Formula & Symmetry & System & Theory & Remark & Result \\
\hline
bare tetragonal SrTiO3(001), TiO2-ended & - & ordered monolayer of the phosphonic acid C4H11O3P (R-PO(OH)2 → RPO3H* + H*, R = butyl, H* on a surface anion) & optB88-vdW on rev-vdW-DF2 geometries & not checked against measurements; a small difference, which magnifies errors; at one density or more, a proton has passed between the heads, so the equation gives their average form & differential reaction energy per molecule from 3.30 to 4.95 molecules/nm² (negative = favorable) -1.6 eV \\
Si0.5Ge0.5(100)-(2×1), with one Cl on each dimer atom & - & etch step (*Si)GeCl3 + H(g) → *Si• + GeHCl3(g) (H• breaking the last Ge-Si back bond, from the Ge side; once the site has reacted with 2 Cl2), site with one Ge atom initially bonded to three Cl (2.17, 2.17, 2.17 Å) and one Si (2.52 Å), 1.22 nm² surface cell & r²SCAN+rVV10 & not checked against measurements; includes the strain of a crowded layer; one random arrangement of the alloy; other bonds change too & energy of the separated products relative to the separated reactants -3.05 eV \\
monoclinic ZrO2 & P21/c & Ni on Zr's site, charge +1, spin 1/2, about C1 symmetry, nucleus: Zr with 7 O at 2.03 to 2.47 Å, 2.47 Å from the atom with the most spin & HSE06 & hardly checked against measurements for such a metal; a lower, rearranged state exists; the isotropic part is numerically unsure by about 3 MHz; the isotropic part lacks core polarization & ⁹¹Zr isotropic hyperfine coupling constant 6.49 MHz \\
low-density non-crystalline InGaZnO4 (mass density 4.75 g/cm³) & - & Zn atom (neighbours O at 1.85, 1.88 and 1.89 Å; nearest metal Zn at 2.73 Å; 2.55 Å from the defect) at an O vacancy with two H 3.0 Å away (charge +1; as H2; the missing O was bonded to 1 Ga and 2 Zn; the metals nearest to the vacant site are Ga at 1.8 Å, Zn at 2.6 Å, Zn at 2.8 Å, In at 3.1 Å and Ga at 3.7 Å) & LAK on r²SCAN geometries & a learned potential made the glass; the structure isn't a minimum in HSE06; this form is never the stable one in HSE06 & s-orbital spin population in the atom's PAW sphere -0.002 electrons; p contribution to the atom's net spin in its projector augmented-wave (PAW) sphere 0.002 electrons; d-projected spin population within the atomic PAW sphere 0.009 electrons \\
amorphous Ga-Zn-O with Ga:Zn = 1:2 & - & Zn atom (bonded to 4 O; 2.94 Å from the defect) at an O vacancy with one H 3.9 Å away (charge -1; as H on metal; the missing O was bonded to 1 Ga and 3 Zn; the metals nearest to the vacant site are Zn at 1.5 Å, Zn at 1.6 Å, Zn at 1.8 Å, Zn at 2.0 Å and Zn at 3.3 Å) & r2SCAN & not checked against measurements; a learned potential made the glass; metals trap two of the electrons, and in HSE06 such forms are almost never as stable as charge +1; without the cell's charged background, about 0.2 eV higher per unit of positive charge; with the core hole its sign may differ & Zn 1s XPS binding energy shift (initial-state approximation) referenced to the mean of all Zn sites in the defect-free film 0.10 eV; initial-state ΔBE(Zn 1s) vs. the same atom without the defect 0.24 eV \\
O interstitial in amorphous In-Ga-Zn-O (In:Ga:Zn = 1:1:4) & - & site hosting a peroxo group at defect charge 0, one O having Zn and In neighbors at 2.00 and 2.20 Å respectively, its partner two Zn at 1.97 and 1.99 Å & HISS & a learned potential made the glass; not checked against measurements, and a related check on crystals missed; a single hole may be bound too weakly; one site in one model; includes a lasting rearrangement of the glass; a lower form of another sort isn't counted & (−/0) charge transition level below the CBM 0.95 eV; (2−/−) charge transition level below the CBM 1.78 eV; (−/0) charge transition level above the VBM 2.35 eV; (2−/−) charge transition level above the VBM 1.52 eV \\
diamond-cubic Ge & Fd-3m & Cr on Ge's site, at the measured lattice, charge 0, spin 1, about Td symmetry, nucleus: Ge with 4 Ge at 2.45 Å, 6.21 Å from the atom with the most spin, mean of 12 alike & PBEsol on HSE06 geometries & may be spin-contaminated; the isotropic part lacks core polarization & isotropic hyperfine coupling A_iso of the ⁷³Ge nucleus 0.86 MHz; ⁷³Ge anisotropic hf coupling A_aniso (A∥ = A_iso + 2A_aniso) 0.31 MHz \\
initially bare β-Si3N4(10-10) surface at an adsorbed H coverage of 13.6 nm⁻² & - & removal of one surface atom as NH3(g), surface unit cell of 1.32 nm² & HSE06//r²SCAN+rVV10 & not checked against measurements; a rebuilt layer, which a real surface needn't reach; an upper bound & E_rem, lowest value among the sites found, any ligands sourced from the surface 0.21 eV \\
unsupported 6-cation-layer (001) slab cleaved from ferroelectric o-ZrO2 (Pca21) & - & c polar, 53 Å² 1×2 cell, 2 × (OH⁻ on the P+ surface, H⁺ on the P− surface), 1 Zn replacing Zr in the outermost cation layer at P+, 1 oxygen vacancy per cell & r²SCAN+rVV10 & not checked against measurements; the doped film is only metastable; sensitive to the arrangement of H; the k-mesh can miss a band edge & ionization energy at the positive polar face 7.13 eV; ionization energy (IE) at the face with negative polarization charge 5.54 eV; electron affinity of the positive polar surface 3.64 eV; electron affinity (EA) on the face with negative polarisation charge 2.04 eV; theoretical band-gap energy (counting any surface states) 3.50 eV \\
a single Mo adatom on Cu(100) with Cr in a quarter of its top layer & - & - & r²SCAN+rVV10 & this method missed its lab check on metal adatoms; functionals disagree on its spin; the added element's arrangement is assumed & adsorption energy referenced to the isolated gas-phase atom (negative if bound) -3.196 eV \\
an O vacancy holding one H in amorphous In-Sn-Zn oxide (In:Sn:Zn = 1:1:1) & - & mean over sites & DD-PBE0 + transition-state theory with r²SCAN prefactors & a learned potential made the glass; not checked against measurements; in r2SCAN it would probably ionise first at some sites & common logarithm of the jump frequency in s⁻¹ for the lowest-barrier H migration step among metal cations, charge state +1, at 100 °C -14.0; common logarithm of the jump frequency in s⁻¹ for the lowest-barrier H migration step among metal cations, charge state +1, at 250 °C -6.1; common logarithm of the jump frequency in s⁻¹ for the lowest-barrier H migration step among metal cations, charge state +1, at 400 °C -1.8 \\
gas-phase dissociative ionization e⁻ + Co(CO)(NO)(PMe3) → Co(CO)(NO)⁺ + PMe3 + 2 e⁻ & - & - & ωB97M-V//ωB97X-D3(BJ) & not checked against measurements; spin-contaminated & thermodynamic threshold energy at 0 K 8.73 eV \\
aqueous cleavage of the Si-O bond of Si(OSi(OH)3)2(OH)-OSi(OH)3 (a cluster model of SiO2) by H3PO4 & - & 3 extra explicit H2O, [etchant] = 1 M, associative pathway & ωB97M-V/C-PCM//B3LYP-D4 & this method missed its lab check & Gibbs free energy of the product complex relative to the separated reactants at 25 °C 22.7 kJ/mol \\
Sc-doped stepped Mo(321) (one dopant atom on the Mo site 0.7 Å below the surface) & - & - & r²SCAN+rVV10 on rescaled rev-vdW-DF2 geometries & the same calculation in rev-vdW-DF2 missed its lab check on pure metals & substitution energy E_sub (Sc on the Mo site, elemental solid reference states) -1.13 eV; energy change on moving the impurity to this site from an equivalent site 4.0 Å below the surface -1.06 eV \\
HfZrO4 & Pc & Sr on Hf's site next to Ta on Hf's site, polar orthorhombic phase, Hf and Zr in alternate (001) planes, charge -1 & r2SCAN & such values missed their lab check & O 1s binding energy shift from the defect-free crystal in the initial-state approximation, for one atom 4.2 Å from the defect centre (lower value of 2 site types at this distance) -0.41 eV; O 1s BE shift vs. defect-free bulk in the initial-state approximation (single atom 4.2 Å from the defect centre, higher-valued of 2 environments at this distance) -0.34 eV \\
polar orthorhombic (Pca21) HfO2 with Y on 6.25% of the cation sites and compensating vacancies on 1.56% of the O sites & - & (001) film at +3% biaxial strain, one quasi-random Hf30Y2O63 cell & r²SCAN+rVV10 & - & mean of the two in-plane normal stresses (positive in tension) 11.2 GPa \\